According to ωB97X-D3(BJ), the gas-phase protolysis WO(CH3O)3Cl + CH3OH → WO(CH3O)4 + HCl has a distance between the newly bonded W and O atoms in the first product of 1.90 Å, a BO_Mayer(W–O) of the new bond in product 1 of 1.04, a Hirshfeld stockholder charge on the first product's tungsten atom of 0.88 e, a H-Cl bond length in the second product (bond formed by the reaction) of 1.28 Å and a H-Cl Mayer BO (bond formed, product 2) of 0.99.
At the B3LYP-D4/C-PCM level, the second intermediate in the aqueous cleavage of the W-O bond of WO2(OH)-OWO2OH (a cluster model of WO3) by H2PO4⁻ (3 further explicit waters, etchant at 1 mol/L, a path on which the metal first binds the new group; at this point: with the bond whole and a new group other than water on the metal) shows a W(central)–O(leaving) bond length of 1.882 Å.